First-principles data

PBE0 gives delta-SrSiO₃ a calculated band gap of 6.93 eV.
DFT-r2SCAN predicts that Ca2Cu2Ga (Immm) has a G of 29 GPa and an elastic modulus (E) of 74 GPa.
DFT-r2SCAN predicts that Y2Ir2O7 (Fd-3m) has a bulk modulus of 218 GPa.
DFT-r2SCAN predicts that orthorhombic CaGeO₃ perovskite has a largest eigenvalue of κ_lat (r2SCAN, phonon BTE, T = 300 K) of 9.27 W/m-K.